We ran PBEsol on Sc5GeTe4 [I4/m] and found that its enthalpy of formation is -1.2 eV/atom.

When As substituting for C in trigonal silver fulminate (AgNCO) [R-3, rhombohedral] (substituted fraction x = 1/6) is calculated with PBEsol, the lattice constant c is 5.643 Å, the d_avg (doped site to nearest atom) is 1.797 Å and the per-atom volume change ΔV/V_0 is 9.007 %.

We ran PBEsol on a neutral vacancy on the Ca sublattice in ordered Ba0.75Ca0.25 [Fm-3m, cubic] (periodic cell with 32 atoms) and found that its DOS within ~0.4 eV of E_F is 1.604 states/eV per atom.

We ran r2SCAN+SOC on Pb substituting for In in intermetallic La7In [Fm-3m, cubic] (substituted fraction x = 1/4) and found that its DOS within ~0.4 eV of E_F is 1.389 states/eV per atom.